formula	system	method	remark	result
anatase polymorph of TiO$_2$ with 1 Er and 1 Ta incorporated substitutionally at Ti sites for every 8 formula units	lowest arrangement found, stress-free, space group P1, the ideal anatase cell's axes a ≤ b	PBEsol on r2SCAN+rVV10 geometries	this method missed its lab check	ε$_∞$ along a 6.17; electronic dielectric constant ε$_∞$ along b 6.01; optical-frequency dielectric constant for E ∥ c 5.47
reaction CoCp(CO)* → Co(Cp)* + CO* on Si-terminated CoSi2(111)	-	rev-vdW-DF2	this method puts whole depositions too far uphill	reaction energy at infinite separation of the adsorbed species -0.93 eV
reaction Si$_3$H$_8$* → SiH$_3$SiH$_2$SiH$_2$* + H* on Ru/Si-terminated CsCl-type RuSi(110)	-	harmonic transition-state theory on optB88-vdW//rev-vdW-DF2	the same calculation in rev-vdW-DF2 missed its lab check on barriers; the surface itself rearranges; it probably has a faster way to split	log10 of the reactive sticking coefficient at 300 °C 0.0
amorphous SiO2 with one OH group to six Si (modelled as Si36O75H6)	reaction Si-OH + H2 → Si-H + H2O of one molecule with one Si-OH bond, at one 1.62 Å bond picked for a low transition state, with the attacked Si bonded to 4 O, and the leaving O to 1 H and 1 Si at an angle of 118° to the bond, in the product	r2SCAN+rVV10	the glass is a bond-switching model	Bader effective charge of the Si being attacked 3.12 e; Bader charge on the attacking H atom of the molecule -0.66 e